DFT results

| Compound | Symmetry | Case | experiment | Method | Remark | Electron affinity χ [eV] |
|---|---|---|---|---|---|---|
| AlTe (aluminium monotelluride) | C2/m | 2D sheet, 2L | - | LDA | - | 3.53 |
| CaCuSb | P6_3/mmc | (11-20) surface, 4.4-Å-thick slab | - | GAM | - | 3.27 |
| Zr2Sn3S7Se3 | Cm | 2D sheet, 1-layer-thick film | - | TM | - | 5.22 |
| Bi2InS4Cl | C2/m | (010) surface, 3.9 Å film | - | r²SCAN | - | 4.04 |
| ZnSe (zinc monoselenide) | Pmmn | (100) surface, 6.0-Å-thick slab | ZnSe (F-43m): electron affinity = 4.09 eV (300 K) | HSE | - | 3.60 |
| Al2O3 (aluminum(III) oxide) | P2_1/c | (001) surface, 5.0-Å-thick slab | Al2O3 (amorphous): electron affinity = 3 eV | r²SCAN | - | 2.67 |
| ordered In0.4Ga0.6P | I-4m2 | (100) surface, 7.9-Å-thick slab | - | GGA-PBEsol | - | 4.14 |
| Rb2PdP2 | Cmcm | (100) surface, 13.0-Å-thick slab | - | GGA-PBEsol | - | 1.88 |
| Cs2AgGaCl6 | Fm-3m | (110) surface, 7.2 Å film | - | HSE | - | 3.86 |
| Rb2TeO2F4 | C2/m | (110) surface, 15.6-Å-thick slab | - | HSE | - | 1.69 |
| SrZrO3 (strontium zirconium trioxide) | C2/c | (001) surface, 11.1-Å-thick slab | - | rSCAN | - | 1.60 |
| FeBiO4 | I4_1md | (110) surface, 7.3-Å-thick slab | - | GGA-PBEsol | - | 5.59 |
| LaO3 | Cmcm | (001) surface, 4.2-Å-thick slab | - | GGA-PBEsol | - | 3.87 |
| Cs5HF4 | I4/m | (110) surface, 20.1-Å-thick slab | - | optPBE-vdW | - | 1.45 |
| KScSe2 | P-3m1 | (10-10) surface, 13.6-Å-thick slab | - | LDA | - | 3.54 |
| α-dimagnesium tricarbide | - | (001) surface, 3.7-Å-thick slab | - | HISS | - | 1.96 |
| CaPtH4 | Immm | (001) surface, 10.2 Å film | - | r²SCAN | - | 4.43 |
| SrHSBr | P6_3mc | (11-20) surface, 9.3-Å-thick slab | - | rev-vdW-DF2 | - | 2.66 |
| TiO2 (titanium(IV) oxide) | - | slab cut parallel to the (001) plane, thickness ≈ 7 Å, Ta substituted for the outermost Ti | - | r²SCAN | - | 3.31 |
| Rb2VF2Cl4 | C2/m | (110) surface, 16.8-Å-thick slab | - | HSE | - | 4.47 |
| MgLu2TiO6 | P21/c | (010) surface, 5.5 Å film | - | HSE | - | 2.08 |
| BaMoO4 (barium molybdate(VI)) | P2_1/m | (001) surface, 7.5-Å-thick slab | - | HSE | - | 0.98 |
| Si2Te2I | P-1 | sheet, 1 layer | - | mTASK | - | 2.57 |
| In2GaP2Sb | Imm2 | (010) surface, 18.8-Å-thick slab | - | r²SCAN+D3(BJ) | - | 3.76 |
| AcLaS4 | - | slab cut parallel to the (010) plane, thickness ≈ 8 Å, indices referred to the ordered cell, Lu substituted for the outermost Ac | - | HISS | - | 2.97 |
| ordered Cd0.2Zn0.8S0.8Se0.2 | I-4m2 | (100) surface, 7.8-Å-thick slab | - | r²SCAN | - | 3.66 |
| MgCdZn4O6 | C2/m | (100) surface, 19.5-Å-thick slab | - | HSE | doubtful: the run may have ended in a false, metastable or unconverged electronic or spin state | 3.86 |
| GaAl2B2N5 | Imm2 | (010) surface, 21.4-Å-thick slab | - | r²SCAN | - | 1.81 |
| Pb3CdS2Se2 | R-3m | (11-20) surface, 6.2-Å-thick slab | - | HSE | - | 4.20 |
| KCuTe | P-6m2 | (11-20) surface, 15.4-Å-thick slab | - | GGA-PBEsol | - | 2.68 |
| AuTlBr4 | C2/m | 2D sheet, 2L | - | rVV10 | - | 6.00 |
| ordered Sc0.75Ga0.25N | C2/m | (010) surface, 7.8-Å-thick slab | - | r²SCAN+rVV10+SOC | - | 2.77 |